Calculated properties

* Mg2GeSi [Amm2]: r2SCAN cell volume per atom 19 Å^3/atom
* LuAcNa2Te4 [P2/m]: PBEsol static ε_r 17
* MgHg2S3 [Immm]: PBEsol cell volume per atom 20 Å^3/atom
* SnNiCu [P4/nmm]: MS-B86bl (remark: doubtful: it includes the strain energy of another functional's geometry) E_f -0.1 eV/atom
* ordered In0.5Al0.5P0.5As0.5 [P3m1], +4.5% shear strain between [1-100] and [0001]: PBEsol theoretical band gap 0.8 eV
* LaSe2 [Immm]: r2SCAN lattice constant a 4.359 angstrom, cell parameter along the b axis 5.879 angstrom, unit-cell parameter c 13.96 angstrom, density 5.510 g/cm³, mean distance to the closest neighbouring atom 2.758 angstrom, shortest La–neighbor distance in the first coordination shell 2.946 angstrom
* Sn2Ni2CaO7 [I4/mmm]: LDA (remark: not the ground state) net spin moment 0.3 μ_B/atom
* Na2YBiTe4 [P2/m]: LDA theoretical band gap 1.3 eV